First-principles data

Task: estimate the HSE06-D3(BJ) result for the band of the antisymmetric Hf-Cl stretch of Cl bonded to Hf (one mode per cell) at the reacting site before the step O-HfCl3* + H2Se → O-HfCl2(SeH)* + HCl (earlier: HfCl4 binds at O-H and loses Cl as HCl) on α-cristobalite SiO2(101) with 4.9 single silanols per nm² (1.6 nm² cell) (remark: such values missed their lab check in r2SCAN+rVV10; less sure, as it couples to atoms that were held).
Answer: wave number (harmonic) 355 cm^-1